DFT results

MgO (magnesium oxide), Cr substituting for Mg (Cr$_{Mg}$), net spin 3 μB at charge +1 and 4 μB at charge 0 / HISS (remark: such values missed their lab check) / PL band width W(0 K) for hole capture by the 0 state 0.80 eV
diamond cubic Si in Fd-3m, Zn on Si's site next to interstitial Cr, net spin 4 μB at charge 0 and 5 μB at charge -1 / HSE06 (remark: such values missed their lab check) / PL FWHM (0 K, electron capture, initial charge 0) 0.10 eV
zinc-blende GaP in F-43m, As on Ga's site, net spin 1 μB at charge +1 and 0 μB at charge 0 / DD-r2SCAN (remark: such values missed their lab check) / PL FWHM (0 K, electron capture, initial charge +1) 0.18 eV / PL band width W(0 K) for hole capture by the 0 state 0.17 eV
AlN (aluminum nitride), Ca–vacancy complex (Ca$_{Al}$–v$_{Al}$), net spin 0 μB at charge 0 and 1 μB at charge -1 / r2SCAN (remark: a lower electronic state was found; the spin is unsure; such values missed their lab check) / PL FWHM (0 K, electron capture, initial charge 0) 0.62 eV / PL band width W(0 K) for hole capture by the -1 state 0.46 eV
AlAs (aluminum arsenide), Ge substituting for Al (Ge$_{Al}$), net spin 0 μB at charge +1 and 1 μB at charge 0 / HISS (remark: such values missed their lab check) / PL band width W(0 K) for hole capture by the 0 state 0.19 eV
monoclinic ZrO$_{2}$, interstitial C atom (C$_{i}$), net spin 0 μB at charge +4 and 1 μB at charge +3, in a metastable form at charge +3 / HSE06 (remark: one charge is never the lowest (negative U); such values missed their lab check) / PL FWHM (0 K, electron capture, initial charge +4) 0.46 eV
rutile SnO$_{2}$ in P4$_{2}$/mnm, #136, Hg substituting for Sn (Hg$_{Sn}$), net spin 1 μB at charge -1 and 0 μB at charge -2 / HSE06 (remark: such values missed their lab check) / PL band width W(0 K) for hole capture by the -2 state 0.44 eV
ordered Hf$_{0.5}$Zr$_{0.5}$O$_{2}$ in Pc, #7, Sb substituting for Hf (Sb$_{Hf}$), net spin 0 μB at charge -3 and 1 μB at charge -4, in a metastable form at charge -4 / DD-r2SCAN (remark: one charge is never the lowest (negative U); the same atoms are lower as another defect; the host also self-traps holes; such values missed their lab check) / PL band width W(0 K) for hole capture by the -4 state 0.54 eV